DFT results

Task: estimate the r2SCAN result for trigonal Au₂Al₃Bi in P3̄m1, #164.
Answer: net magnetic moment μ 0.00 μ_B/atom

Task: estimate the a learned potential, on slabs that it relaxed and DFT didn't result for tetragonal Li₂LaSi₂C in I4/mmm, #139 (face: (0 0 1)).
Answer: mean surface energy γ of the equilibrium morphology (slabs relaxed by ML force field, not by DFT) 0.86 J m-2, area fraction of the dominant facet family in the Wulff shape (MLIP-relaxed slabs, no DFT relaxation) 40 %, flatness of the Wulff construction from slabs optimized with a machine-learned interatomic potential and not with DFT 1.1, Wulff shape elongation (MLIP-relaxed slabs, no DFT relaxation) 1, Wulff shape sphericity (MLIP-relaxed slabs, no DFT relaxation) 0.93 and proportion of the equilibrium habit covered by {001} faces, based on MLP-relaxed slabs without DFT re-relaxation 17 %

Task: estimate the r2SCAN result for Ta8SbSe in P4mm.
Answer: calculated energy band gap 0.00 eV

Task: estimate the HSEsol result for monoclinic BeB₁₂H₁₂ in C2/c, #15.
Answer: cell volume per atom 11.2 Å^3/atom

Q: What does r2SCAN give for GaHf6N3 in P21/m?
A: The modulus of rigidity is 98 GPa and the E-modulus is 247 GPa.

Task: estimate the r2SCAN result for orthorhombic disilicon dinitride oxide (Si₂ON₂) in Aea2, #41.
Answer: modulus of rigidity 106 GPa and E-modulus 266 GPa
As measured, Si2ON2 (Cmc21) has a shear modulus of 92 GPa (ceramic, hot-pressed) and a Young's modulus of 220 GPa (ceramic, hot-pressed).

Task: estimate the r²SCAN+rVV10 result for ZnGa2Se2S2 in P-42m.
Answer: cell volume per atom 22.0 Å^3/atom

Task: estimate the r²SCAN+rVV10, with faces that a learned potential relaxed and DFT didn't result for monoclinic Cr₂ZrTe₄ in P2₁/m, #11.
Answer: 5 nm particle formation energy from slabs optimized with a machine learning potential rather than DFT -0.532 eV/atom

Q: What does r2SCAN give for the cubic Ir₃Ge₇ (111) surface in Im3̄m, #229?
A: The surface energy is 0.97 J m-2.

Task: estimate the r2SCAN result for the cubic Sc₄MgRu₆As₆ (111) surface in Im3̄m, #229.
Answer: surface energy 1.33 J m-2

Task: estimate the r2SCAN result for the orthorhombic Ta₂NiRhBe₂ (010) surface in Cmcm, #63 (NM calculation).
Answer: work function Φ 4.23 eV

Task: estimate the r2SCAN result for monoclinic U₄Zr₅C₉ in C2/m, #12.
Answer: electron mean free path–resistivity product λρ_0 29.8 10⁻¹⁶ Ω m², minimum ρλ over the transport axes 25.4 10⁻¹⁶ Ω m², resistivity scaling figure of merit ρ0 × λ (worst axis) 35.0 10⁻¹⁶ Ω m² and spin polarization of the current (negative for minority spin) 0.00 %

Task: estimate the r2SCAN result for the trigonal Co₂RuAl₃ (112̄0) surface in P3̄m1, #164 (NM calculation).
Answer: work function Φ 4.78 eV

Task: estimate the r²SCAN+rVV10 result for tetragonal Na₅Fe₄(AsO₄)₅(SeO₄) in I4̄c2, #120.
Answer: E_f -1.63 eV/atom

Task: estimate the HSE06 result for Dy₂Mn₂O₇ pyrochlore (remark: 4f levels left out).
Answer: calculated energy band gap 2.68 eV

Q: What does r2SCAN give for triclinic NaCa₁₅Ir₈Ta₈O₄₈ in P1, #1?
A: The cell volume per atom is 11.8 Å^3/atom.

Q: What does r²SCAN+U give for tetragonal CaCo₃As₈O₁₆ in P4̄b2, #117?
A: The modulus of rigidity is 23 GPa and the E-modulus is 62 GPa.

Task: estimate the r2SCAN result for the (100) facet of cubic potassium hexafluoromolybdate(III) (K₃MoF₆) in Ia3̄, #206.
Answer: surface energy 0.42 J m-2

Task: estimate the r²SCAN+rVV10 result for monoclinic InBrCl₂ in C2/c, #15.
Answer: crystallographic density Dx 3.93 g cm⁻³, formation energy with respect to competing phases 4 meV/atom and cohesive energy per atom 2.97 eV/atom

Task: estimate the r2SCAN result for the (110) surface of Mn2TiSi in Fm-3m.
Answer: surface energy 2.05 J m-2

Task: estimate the r2SCAN result for orthorhombic MoGeSi in Pnma, #62.
Answer: crystallographic density Dx 7.32 g cm⁻³, cohesive energy per atom 5.04 eV/atom and D(EF) 0.099 per eV per atom

Q: What does PBEsol give for the cubic CaPt₂Sn₃ (211) surface in Pn3̄m, #224?
A: The surface energy is 0.96 J m-2.

Task: estimate the HSE06 result for BaSrTi2O6 in C2/c.
Answer: E_f -3.21 eV/atom

Task: estimate the r²SCAN+rVV10 result for monoclinic CsSi₃P₂ in C2/m, #12.
Answer: crystallographic density Dx 3.18 g cm⁻³, formation energy with respect to competing phases 32 meV/atom and cohesive energy per atom 4.05 eV/atom